Calculated properties

Compound; Symmetry; System; Theory; Elastic strain energy [meV atom⁻¹]; Average in-plane stress (σ_xx + σ_yy)/2 (tensile > 0) [GPa]
NaInSe2; P-3m1; -1% biaxial strain in the (0001) plane; r2SCAN; 1.806; -1.214